{"compound": "tetragonal UCuBi2", "space_group": "P4/nmm, #129", "method": "PBEsol", "remark": "not the ground state", "atomic volume [Å³/atom]": 23.3}
{"compound": "HfPtSi2", "space_group": "Pmn21", "system": "(010) surface, 11.4 Å film", "method": "PBEsol", "surface formation energy [J m-2]": 1.99}
{"compound": "trigonal BaMg2P2O8(10-11) surface", "space_group": "P-3, #147", "system": "d_slab = 8.0 Å", "method": "r2SCAN", "electron affinity [eV]": 1.53}
{"compound": "ScNi", "system": "(110) film, approx. thickness 9 Å, Pt instead of the outermost Ni", "method": "vdW-DF-C09", "DOS within ~0.2 eV of E_F [states/eV per atom]": 0.642}
{"compound": "monoclinic Fe3Si4(001) surface", "space_group": "C2/m, #12", "system": "d_slab = 13.3 Å", "method": "HSE06", "DOS within ~0.2 eV of E_F [states/eV per atom]": 0.191, "DOS spin polarization near E_F [%]": 9.53, "maximum atom-resolved spin moment [Bohr magnetons]": 2.521}
{"compound": "monoclinic Sc2GeO5", "space_group": "C2/c, #15", "system": "neutral oxygen vacancy defect (site 7 of 8), 48-atom supercell, referenced to the pure elements", "method": "r2SCAN+rVV10", "defect formation enthalpy ΔH_f [eV]": 7.10}
{"compound": "delafossite copper aluminum oxide", "space_group": "R-3m, #166", "system": "rhenium-on-copper substitution, 1-in-16 replacement", "method": "PBEsol", "total magnetization of the cell [Bohr magnetons]": 4, "maximum atom-resolved spin moment [Bohr magnetons]": 1.824}
{"compound": "trigonal Cr2Mn(11-20) surface", "space_group": "P-3m1, #164", "system": "d_slab = 9.8 Å", "method": "HISS", "workfunction [eV]": 4.99}
{"compound": "tetragonal Zn2OSe(110) surface", "space_group": "I-42d, #122", "system": "d_slab = 3.6 Å", "method": "SG4", "electron affinity [eV]": 3.43}
{"compound": "tetragonal Al3NP2", "space_group": "P-4m2, #115", "system": "silicon-on-phosphorus substitution (site 3 of 3), 1-in-16 replacement", "method": "HISS", "calculated energy gap between occupied and unoccupied states [eV]": 0.000, "maximum atom-resolved spin moment [Bohr magnetons]": 0.322}
{"compound": "KLuO2", "space_group": "R-3m", "system": "(11-20) surface, 5.0 Å film", "method": "r2SCAN+D3(BJ)-ATM", "electron affinity [eV]": 1.48}
{"compound": "hexagonal CeCo3B2", "space_group": "P6/mmm, #191", "system": "neutral cerium vacancy defect, 36-atom simulation cell", "method": "PBEsol", "DOS within ~0.4 eV of E_F [states/eV per atom]": 0.762}
{"compound": "hexagonal Nb4AgSnC2", "space_group": "P-6m2, #187", "system": "neutral tin interstitial, 32-atom simulation cell", "method": "HSE12s", "DOS within ~0.4 eV of E_F [states/eV per atom]": 0.362}
{"compound": "Pb2HgF6", "space_group": "Immm", "method": "HISS+SOC", "calculated band gap E_g [eV]": 4.77}
{"compound": "rhombohedral Pt3Sn4", "space_group": "R-3m, #166", "method": "BEEF-vdW", "DOS within ~0.4 eV of E_F [states/eV per atom]": 0.364}
{"compound": "monoclinic Ge4SeTe3", "space_group": "Cm, #8", "system": "antimony-on-tellurium substitution (site 2 of 2), 1-in-9 replacement", "method": "TPSS", "remark": "doubtful: it includes the strain energy of another functional's geometry", "substitutional energy [eV]": 0.66}